DFT results

formula & symmetry & functional & result \\
\hline
ZrTaMo2 & Imm2 & r²SCAN & nearest neighbours (Mo–Mo) 2.70 Å; nearest neighbours (Zr–Mo) 2.81 Å; nearest neighbours (Ta–Mo) 2.82 Å \\
CuGaHfSe$_{3}$ & No. 63 & r²SCAN & volume 21.9 Å³/atom \\
GaTeF & No. 58 & r2SCAN + SOC & valence spin splitting 0.00 meV; valence spin splitting coefficient α 0.00 eV Å; conduction spin splitting 0.00 meV; conduction spin splitting coefficient α 0.00 eV Å \\
BaCuCr$_{2}$O$_{8}$ & No. 2 & r²SCAN & bulk over shear modulus 1.74; longitudinal sound speed 4.48 km/s; transverse sound speed 2.56 km/s; mean sound speed 2.85 km/s; Debye temperature 357 K; minimum lattice thermal conductivity 0.95 W/(m K) \\